hydroxylated (001) surface of anatase TiO2 with 4.7 terminal OH groups per nm², surface O atom (bonded to Ti; accepting an H bond from N, accepting 2 H bonds from O; 0.2 Å below the adsorbate-free surface's top heavy atom) beside reacted SiMe3(NEt2) (turned into C7H20NSi (with H from the slab, with no bond to the surface)), adsorption density 0.78 nm⁻² by r2SCAN+rVV10 (remark: the real surface's full reconstruction is left out; other products may be lower) => O–Ti bond length 1.72 Å, shortest HB length rHB (H to acceptor, accepted from O–H) 1.53 Å, H-to-acceptor distance in the hydrogen bond received from nitrogen 1.59 Å